[DFT-r2SCAN] Nb₃MoB₈ [P6/mmm, no. 191]: net spin moment = 0.00 μB/atom
[r2SCAN+rVV10 with HSE06 band edges] cubic BaF₂ (110) on top of orthorhombic Ag₂GeS₃ (110): VBO (BaF₂ relative to Ag₂GeS₃) = -3.28 eV, CBO (BaF₂ relative to Ag₂GeS₃) = 3.93 eV
[r2SCAN+rVV10] P4/mbm KAlF4(102) on P63mc ZnO(11-20), fit 2: work of separation = 0.427 J m⁻², smallest cross-interface atomic separation = 2.05 Å, interface dipole barrier = -0.954 eV
[r2SCAN+rVV10] hexagonal Co (10-10)/tetragonal ZrO₂ (001) interface, fit 2 (remark: this method failed a lab check: work of separation): work of separation = 1.38 J m⁻²
[r2SCAN+rVV10] cubic Au (110)/tetragonal PbTiO₃ (100) interface (remark: this method failed a lab check: work of separation): work of separation = 0.976 J m⁻²
[r2SCAN+rVV10 with HSE06 band edges] cubic SrF₂ (111) on top of hexagonal WS₂ (0001): VBO (SrF₂ relative to WS₂) = -3.63 eV, CBO (SrF₂ relative to WS₂) = 3.93 eV
[r2SCAN+rVV10 with HSE06 band edges] Fm-3m Al(110) on Fd-3m MgAl2O4(110) (remark: this method failed a lab check: a barrier's change between two metals on one substrate): n-type Schottky barrier = 2.90 eV, p-type Schottky barrier = 4.37 eV
[r2SCAN+rVV10 with HSE06 band edges] Hf-terminated SrHfO₃ (010) with a Ti (0001) overlayer: n-type Schottky barrier = 1.64 eV
[DFT-r2SCAN] W₂Be [I4/mcm, no. 140]: net spin moment = 0.00 μB/atom
[r2SCAN+rVV10 with HSE06 band edges] cubic NiO (100) on top of cubic BaSnO₃ (100): VBO (NiO relative to BaSnO₃) = 1.33 eV, CBO (NiO relative to BaSnO₃) = 3.37 eV
[r2SCAN+rVV10] cubic CsF (100)/cubic SnF₃ (110) interface, fit 3: work of separation = 0.403 J m⁻², smallest cross-interface atomic separation = 2.15 Å, interface dipole barrier = -2.16 eV
[r2SCAN+rVV10 with HSE06 band edges] orthorhombic YF₃ (010) on top of tetragonal Ca₄P₂O (001): VBO (YF₃ relative to Ca₄P₂O) = -6.50 eV, CBO (YF₃ relative to Ca₄P₂O) = 1.78 eV
[r2SCAN with HSE06 band edges] Y₃Ge₅/Si (111) Schottky junction: n-type Schottky barrier = 0.162 eV, p-type Schottky barrier = 0.957 eV
[r2SCAN+rVV10] cubic Ag (100)/monoclinic Al₂O₃ (100) interface: smallest cross-interface atomic separation = 2.69 Å, interface dipole barrier = 1.08 eV
[r2SCAN+rVV10] F-43m CdTe(110) on P4mm PbTiO3(100): work of separation = 0.411 J m⁻², smallest cross-interface atomic separation = 2.24 Å, interface dipole barrier = 0.668 eV
[r2SCAN with HSE06 band edges] a-HfO₂ with a TiZr metal gate (remark: a learned potential made the glass; doubtful): p-type Schottky barrier = 4.30 eV
[r2SCAN+rVV10] trigonal SiO₂ (10-11)/tetragonal ZnSnAs₂ (110) interface, fit 2: smallest cross-interface atomic separation = 1.86 Å
[r2SCAN+rVV10] cubic Pt (110)/orthorhombic CaSnO₃ (100) interface, fit 2 (remark: this method failed a lab check: work of separation): work of separation = 2.24 J m⁻²
[HSE06 with r2SCAN's spin-orbit shift] PbFI/ZrSeS heterobilayer: calculated bandgap of ZrSeS = 1.38 eV, calculated bandgap of PbFI = 2.77 eV
[HSE06 + spin-orbit coupling] CdTe–Zn₀.₃₁₂₅Cd₀.₅₆₂₅Mg₀.₁₂₅Te heterointerface, strained to CdTe (001): CBO (Zn₀.₃₁₂₅Cd₀.₅₆₂₅Mg₀.₁₂₅Te relative to CdTe) = 0.171 eV, VBO (CdTe relative to Zn₀.₃₁₂₅Cd₀.₅₆₂₅Mg₀.₁₂₅Te) = 0.0175 eV, calculated bandgap of CdTe = 1.27 eV, calculated bandgap of Zn₀.₃₁₂₅Cd₀.₅₆₂₅Mg₀.₁₂₅Te = 1.45 eV
[r2SCAN+rVV10] cubic Ag₃PO₄ (100)/cubic Ar (100) interface: work of separation = 0.176 J m⁻², smallest cross-interface atomic separation = 3.06 Å, interface dipole barrier = 0.429 eV
[r2SCAN+rVV10 with HSE06 band edges] cubic KF (100) on top of monoclinic ZrS₃ (001): VBO (KF relative to ZrS₃) = -1.22 eV, CBO (KF relative to ZrS₃) = 5.22 eV
[r2SCAN+rVV10] Pnma GdScO3(001) on Fd-3m Ge(110): work of separation = 1.56 J m⁻², smallest cross-interface atomic separation = 1.93 Å, interface dipole barrier = -1.40 eV
[r2SCAN+rVV10] trigonal Pr₂O₂Se (0001)/cubic Si (111) interface, fit 4: smallest cross-interface atomic separation = 1.73 Å